Calculated properties

Compound & Case & Method & Remark & Overall activation barrier including desorption (largest uphill energy difference from any state to a later one) [eV] \\
\hline
Si(100)-(2×1), with one H on each dimer atom & etch step (*Si)2(*SiH)Si• + FNO(g) → (*Si)2(*SiH)SiF + NO(g) (the dangling bond taking F from FNO), 1.18 nm² cell & rev-vdW-DF2//r²SCAN+rVV10 & r2SCAN+rVV10 missed its lab check on barriers; no saddle was found; other bonds change too; semilocal DFT tends to lower or remove radicals' barriers & 1.58 \\